Simulation summary

r²SCAN run on silicon impurity at the CSL Σ3 (112)[1-10] symmetric tilt boundary in face-centred cubic copper, Cu-site substitution, d = 1.1 Å from the GB plane, GB area per solute 0.63 nm² (remark: this method missed its lab check) finished: solute binding energy relative to a substitutional site in bulk Cu, negative if bound = -0.09 eV